Computed values

According to r2SCAN+rVV10 with independent particles and G0W0's gap, where absorption reaches 1 per μm, zinc-blende GaSb (F-43m) has a photon energy at which the absorption coefficient reaches 1 μm⁻¹ of 0.98 eV. At the r²SCAN level, Tc5ZnGa3Si6 (C2) shows a V/N of 13.3 Å³ per atom. At the r²SCAN level, L12 ScIr3 (Pm-3m) shows a solar absorption efficiency of a flat surface of 30 %, a plasmonic FOM (−Re ε/Im ε) at 633 nm of 0.32, an optical reflectance for 633 nm light of 66 %, a luminous transmittance in daylight (10 nm film) of 16 %, a variation of reflectance R with polarisation at 633 nm of 0 points and an average interband ε_2 from 800 to 2500 nm of 58.2. According to HSE, Cs2BrClF2 (Cmcm) has a calculated E_g of 4.31 eV. At the HSE level, GeICl (Pnma) shows a calculated smallest direct gap of 3.25 eV. At the r²SCAN level, BaCaSe (P4/nmm) shows a ρ_calc of 3.56 g/cm^3 and a cohesive energy E_c of 3.76 eV per atom. According to LDA, CuAlSi (F-43m) has a V/N of 14.4 Å³ per atom. At the r2SCAN, of the electrons alone, at long wavelengths level, Na5Li4Ta3S12 (Pmn2_1) shows an optical index n of 1.914 and a double refraction of 0.058. According to r2SCAN+rVV10, PtBr2F2 (Cmmm) has a V/N of 18.8 Å³ per atom. At the r2SCAN+rVV10 level, AlAsO4 (I-4) shows a ρ_calc of 2.92 g/cm^3, an E_compound − E_competing phases of 63 meV/atom and a cohesive energy E_c of 5.21 eV per atom. Experimentally, AlAsO4 (trigonal, P3121) has a density of 3.359 g/cm³. According to Boltzmann equation in r2SCAN+rVV10, CdAs2 (I4_122) has a direction-averaged lattice contribution to the thermal conductivity at 300 K from Boltzmann transport theory at the r2SCAN level of 3.64 W/mK and a lattice part of the thermal conductivity at 50 nm grain size and 300 K calculated with dispersion-inclusive r²SCAN of 1.8 W/mK. At the r2SCAN+rVV10 level, K2Ga2As2O7 (R-3m) shows a net magnetic moment μ of 0.00 μ_B/atom. According to r²SCAN, Pd3As (I-4) has a ρ_calc of 10.69 g/cm^3, an E_compound − E_competing phases of -23 meV/atom, a cohesive energy E_c of 4.16 eV per atom and an electronic density of states at the Fermi level N(E_F) of 0.38 per eV per atom. In experiments on it, the density is 10.91 g/cm³ (Fe3P type, X-ray density). According to linear response in r2SCAN, Th2SnPo (R-3m) has a λ_ep (r2SCAN) of 0.30. At the r2SCAN+D4 level, Ti5Se8 (C2/m) shows a calculated E_g of 0.00 eV. According to r2SCAN+rVV10, Sr7Tl6Br2 (Cmmm) has a ρ_calc of 6.69 g/cm^3, an E_compound − E_competing phases of 53 meV/atom, a cohesive energy E_c of 2.90 eV per atom and an electronic density of states at the Fermi level N(E_F) of 0.31 per eV per atom.